Crystal  Space group  Theory  Remark  Result
Sn4GeSe6  #12  HSE06 hybrid DFT  -  enthalpy of formation -0.32 eV atom⁻¹
KInP2S6  Imm2  GGA-PBEsol  doubtful  reciprocal of the direction-averaged inverse hole effective mass 0.773 mₑ